DFT results

- methylated amorphous SiO2 (a model of SiOCH), with 2.8 Si-CH3 and 1.4 OH per nm², inhibitor layer of trimethoxy(propyl)silane (bound by Si(nPr)(OMe)3 + H* → SiC5H13O2* + CH4O), 1.45 nm² cell: ωB97M-V//r2SCAN+rVV10 (remark: r2SCAN+rVV10 missed its lab check on layers' densities and losses; another form might fill its gaps; one patch of a glass that a learned potential made; the slab may have a lower form; this layer may not form) reaction energy per added molecule (from 0 to 0.7 per nm²) -0.81 eV, reaction energy per added molecule (from 0.7 to 1.4 per nm²) 0.43 eV
- bare Mo(110) substrate, ordered monolayer of the thiol C11H24S (R-SH → RS* + ½ H2, R = undecyl): rev-vdW-DF2 (remark: not checked against measurements; a small difference, which magnifies errors) reaction energy per added molecule (on going from 3.58 to 4.09 per nm², negative if favourable) -3.0 eV, reaction energy per added molecule (on going from 4.09 to 4.77 per nm², negative if favourable) -2.9 eV
- bare TiN(100) surface, inhibitor layer of 1-hexyne (bound by BuCCH → C6H9* + ½ H2), 1.78 nm² cell: r2SCAN+rVV10 (remark: this method missed its lab check on layers' densities and losses; its electronic state is in doubt) reaction energy per added molecule (from 3.9 to 4.5 per nm²) -0.14 eV, reaction energy per added molecule (from 4.5 to 5 per nm²) -0.48 eV
- bare Cu(111) substrate, ordered monolayer of the carboxylic acid C13H10O2 (R-COOH → RCOO* + ½ H2, R = biphenyl-4-yl): rev-vdW-DF2 (remark: not checked against measurements; a small difference, which magnifies errors) reaction energy per added molecule (on going from 3.64 to 4.55 per nm², negative if favourable) -1.6 eV, reaction energy per added molecule (on going from 4.55 to 5.21 per nm², negative if favourable) -0.1 eV
- a-HfO₂ (6.7 OH/nm²), inhibitor layer of bis(dimethylamino)dimethylsilane (bound by SiMe2(NMe2)2 + H* → SiC4H12N* + C2H7N), 1.19 nm² cell: optB88-vdW//r2SCAN+rVV10 (remark: r2SCAN+rVV10 missed its lab check on layers' densities and losses; one patch of a glass that a learned potential made; sensitive to the site) reaction energy per added molecule (from 0 to 0.8 per nm²) -1.40 eV
- bare Cu₂O(111) surface, ordered monolayer of the alcohol C8H18O (R-OH → RO* + H*, R = octyl, H* on a surface anion): r2SCAN+rVV10 on rev-vdW-DF2 geometries (remark: not checked against measurements; a non-stoichiometric surface may be more stable; a small difference, which magnifies errors; at one density or more, not every molecule is bonded to the surface; at one density or more, protons moved, so the layer isn't quite the equation's product; at one density or more, includes a rearrangement of the surface) reaction energy per added molecule (on going from 3.23 to 4.84 per nm², negative if favourable) -1.5 eV
- OH-terminated α-Al₂O₃(0001) with a bridging OH density of 15.3 nm⁻², ordered monolayer of the silanetriol C11H26O4Si (O-H* + R-Si(OH)3 → O-Si(OH)2R* + H2O, R = 11-hydroxyundecyl): rev-vdW-DF2 (remark: not checked against measurements; the silanes aren't cross-linked; a small difference, which magnifies errors) reaction energy per added molecule (on going from 3.41 to 5.11 per nm², negative if favourable) -0.1 eV
- monoclinic ZrO₂(1̄11), hydroxylated (4.5 bridging OH per nm²), inhibitor layer of ethanol (bound by EtOH + OH* → C2H5O* + H2O), 1.33 nm² cell: HSE06-D3(BJ)//r2SCAN+rVV10 (remark: r2SCAN+rVV10 missed its lab check on layers' densities and losses) reaction energy per added molecule (from 0 to 0.8 per nm²) -0.24 eV, reaction energy per added molecule (from 0.8 to 1.5 per nm²) -0.26 eV, reaction energy per added molecule (from 1.5 to 2.3 per nm²) -0.27 eV, reaction energy per added molecule (from 2.3 to 3 per nm²) -0.27 eV, reaction energy per added molecule (from 3 to 3.8 per nm²) -0.25 eV, reaction energy per added molecule (from 3.8 to 4.5 per nm²) -0.20 eV
- bare Ru(0001), inhibitor layer of hexafluoroacetylacetone (enol) (bound by Hhfac → C5HO2F6* + ½ H2), 1.57 nm² cell: rev-vdW-DF2//r2SCAN+rVV10 (remark: r2SCAN+rVV10 missed its lab check on layers' densities and losses) reaction energy per added molecule (from 0 to 0.6 per nm²) -2.00 eV, reaction energy per added molecule (from 0.6 to 1.3 per nm²) -2.08 eV, reaction energy per added molecule (from 1.3 to 1.9 per nm²) -1.81 eV, reaction energy per added molecule (from 1.9 to 2.5 per nm²) -0.73 eV, reaction energy per added molecule (from 2.5 to 3.2 per nm²) 1.12 eV
- a-TiO₂ (4.1 OH/nm²), inhibitor layer of butanethiol (bound by BuSH + OH* → C4H9S* + H2O), 1.46 nm² cell: r2SCAN+rVV10 (remark: this method missed its lab check on layers' densities and losses; one patch of a glass that a learned potential made) reaction energy per added molecule (from 0 to 0.7 per nm²) -0.16 eV, reaction energy per added molecule (from 0.7 to 1.4 per nm²) 0.09 eV, reaction energy per added molecule (from 1.4 to 2 per nm²) 0.10 eV
- clean tungsten (110) surface, inhibitor layer of trichloro(propyl)silane (bound by Si(nPr)Cl3 → SiC3H7* + 3 Cl*), 1.48 nm² cell: RPBE//r2SCAN+rVV10 (remark: r2SCAN+rVV10 missed its lab check on layers' densities and losses) reaction energy per added molecule (from 0 to 0.7 per nm²) -3.12 eV, reaction energy per added molecule (from 0.7 to 1.3 per nm²) -2.67 eV, reaction energy per added molecule (from 1.3 to 2 per nm²) -0.64 eV
- amorphous Si3N4 with 4.3 NH2 and 4.3 NH per nm², inhibitor layer of 1-octanethiol (bound by OctSH + NH2* → C8H17S* + NH3), 1.16 nm² cell: optB88-vdW//r2SCAN+rVV10 (remark: r2SCAN+rVV10 missed its lab check on layers' densities and losses; one patch of a glass that a learned potential made; the slab has a lower form; this layer may not form) reaction energy per added molecule (from 0 to 0.9 per nm²) -0.92 eV, reaction energy per added molecule (from 0.9 to 1.7 per nm²) -0.92 eV, reaction energy per added molecule (from 1.7 to 2.6 per nm²) -0.61 eV, reaction energy per added molecule (from 2.6 to 3.4 per nm²) -0.57 eV, reaction energy per added molecule (from 3.4 to 4.3 per nm²) -0.09 eV
- bare monoclinic WO₃(001) substrate, ordered monolayer of the phosphonic acid C10H6F17O3P (R-PO(OH)2 → RPO3H* + H*, R = 1H,1H,2H,2H-perfluorodecyl, H* on a surface anion): rev-vdW-DF2 (remark: not checked against measurements; a small difference, which magnifies errors; at one density or more, protons moved, so the layer isn't quite the equation's product) reaction energy per added molecule (on going from 1.84 to 3.69 per nm², negative if favourable) -2.6 eV
- bare Co(0001) substrate, ordered monolayer of the alkyne C6H10 (R-C≡CH → RCC* + ½ H2, R = butyl): rev-vdW-DF2 (remark: not checked against measurements; a small difference, which magnifies errors) reaction energy per added molecule (on going from 3.81 to 4.76 per nm², negative if favourable) -2.5 eV, reaction energy per added molecule (on going from 4.76 to 5.44 per nm², negative if favourable) -1.1 eV